Calculated properties

compound; symmetry; system; functional; remark; surface energy σ [J/m²]
PtAg₂Cu₃; Pmmm, No. 47; (110) face, 4.4 Å thick; rMS-RPBEl; doubtful: it includes the strain energy of another functional's geometry; 1.1
Fe₄Pd₃Ni; C2/m, No. 12; (010) face, 5.4 Å thick; r2SCAN; -; 2.0
Pt₇Sn₃; C2/m, No. 12; (110) face, 7.6 Å thick; r2SCAN; doubtful: it includes the strain energy of another functional's geometry; 1.4
CoNi4Si10; I4/m; (101) surface, 9.1 Å film; vdW-DF-C09; doubtful: it includes the strain energy of another functional's geometry; 1.9
Hg₂Zn₃Se₂Te₃; R3m, No. 160; (112̄0) face, 4.3 Å thick; LDA; doubtful: it includes the strain energy of another functional's geometry; 0.3
FeAuZn; P4/nmm, No. 129; (100) face, 11.8 Å thick; HSE12s; doubtful: it includes the strain energy of another functional's geometry; 1.2
MgPd₅Ag₄; P4/mmm, No. 123; (101) face, 6.2 Å thick; r2SCAN; -; 1.5
Y₄HfRh₅; P4/mmm, No. 123; (110) face, 4.7 Å thick; MACE-MPA-0 (machine-learned potential); -; 1.1
Mn₃Pd₇; C2/m, No. 12; (100) face, 20.3 Å thick; r2SCAN; "not the ground state; doubtful: it includes the strain energy of another functional's geometry"; 1.6
LaInOSe₂; Aem2, No. 39; (110) face, 5.3 Å thick; r2SCAN; -; 0.5
HfTiMoNi; P4mm, No. 99; (110) face, 6.7 Å thick; PET-OMat-S (machine-learned potential); -; 2.0
PdCuSn; I4/mmm, No. 139; (001) face, 6.8 Å thick; PET-MAD-S 1.6 (machine-learned potential); -; 0.8
TiVZn₄; P4/mmm, No. 123; (110) face, 7.7 Å thick; r2SCAN; doubtful; 1.4
NbP₂ (niobium diphosphide); C2/m, No. 12; (010) face, 9.7 Å thick; HSE06; doubtful: it includes the strain energy of another functional's geometry; 2.0
Pt2Pd5; C2/m; (001) surface, 18.2 Å film; HSE12s; doubtful: it includes the strain energy of another functional's geometry; 1.5
Sr₃CaS₄; P4/mmm, No. 123; (110) face, 8.8 Å thick; HSE06; -; 0.4
Rb2NaIrCl6; P-3m1; (11-20) surface, 10.5 Å film; PBEsol; -; 0.2
CoPt₅Ni₄; P4/mmm, No. 123; (110) face, 3.8 Å thick; HSE06; doubtful: it includes the strain energy of another functional's geometry; 2.0
ScS (scandium monosulfide); P6₃/mmc, No. 194; (101̄0) face, 12.3 Å thick; r2SCAN; -; 1.0
Y₄CuZn₂Ga; R3̄m, No. 166; (112̄0) face, 7.4 Å thick; PBEsol; -; 1.2
Zr2PtGa2; P4/mbm; (100) surface, 13.0 Å film; HISS; doubtful: it includes the strain energy of another functional's geometry; 2.2
CrRuIrGa; F-43m; (110) surface, 6.3 Å film; LDA; "not the ground state; doubtful: it includes the strain energy of another functional's geometry"; 2.7
RuNi₂Cu; P6̄m2, No. 187; (112̄0) face, 7.7 Å thick; r2SCAN; doubtful: it includes the strain energy of another functional's geometry; 2.5
Cu2GeS2Te; Imm2; (100) surface, 7.8 Å film; LDA; doubtful: it includes the strain energy of another functional's geometry; 0.6